Calculated properties

We ran OFR2 on a (100) thin film of CaAuGa (about 8 Å thick (on the ordered crystal's own axes), with Sr for the outermost Ca) and found that its electronic DOS in a window of about ±0.2 eV centered on the Fermi energy is 0.593 states/eV per atom. We ran DFT-PBEsol on a neutral titanium vacancy (V(Ti)) (site 1 of 4) in Ti₄Nb₃ [P2₁/m, #11] (28-atom cell, Nb-rich) and found that its formation energy E_f is 1.92 eV. When a (110) film of W2Mo3 (about 9 Å thick, with Nb for the outermost Mo) is calculated with DFT-PBEsol, the average nearest-neighbor distance ⟨dNN⟩ is 2.672 Å, the geometric thickness (center to center of the outermost atoms) is 6.755 Å and the substituent–host nearest-neighbor distance in the film is 2.705 Å. When ordered Mg₀.₅Zn₀.₅In₂SiN₄ [Amm2, #38] is calculated with DFT (LDA) (remark: doubtful: it includes the strain energy of another functional's geometry), the ΔH_mix relative to MgIn₂SiN₄ (I4̄2m) and ZnIn₂SiN₄ (I4̄2m) is 1.129 meV/atom. We ran DFT-HSE06 on a (101̄0) slab of Pb₃Se₂Te [P3̄m1, #164] (11.4 Å film) and found that its E_vac − E_CBM is 3.84 eV. We ran DFT-r2SCAN on a tin atom occupying a silicon lattice site (Sn(Si)) (3-fold site) in Yb₃Si₅ [P31m, #157] (1 in 15) and found that its ΔE_sub is 0.63 eV. When a (010) slab of Hf₃Mo₂Pd [Cmmm, #65] (20.6 Å film) is calculated with DFT (LDA), the work function is 4.28 eV. We ran DFT-HSE06 on a (101) slab of tetragonal WO₃ [P4/ncc, #130] (6.6 Å film) and found that its E_vac − E_CBM is 5.98 eV. Measurements on WO3 (P21/c) find an electron affinity of 6.4 eV.